Computed values

When AlNbO4 (space group Pbcn) is calculated with hybrid DFT (HSE06), the computed widest gap near the Fermi level is 4.162 eV and the computed gap between filled and empty levels is 4.162 eV.
When a neutral Si interstitial in HfSi3O8 (space group C2) (24-atom cell) is calculated with HSE06@PBE (remark: doubtful), the computed widest gap near the Fermi level is 3.330 eV.
When Li1 Na1 Nb2 O6 (space group R3) is calculated with HSE06@PBE, the computed widest gap near the Fermi level is 6.038 eV and the computed gap between filled and empty levels is 6.038 eV.
We ran vdW-DF-cx on Al2 As1 In2 P3 (space group R3m) and found that its computed widest gap near the Fermi level is 1.356 eV and its computed gap between filled and empty levels is 1.356 eV.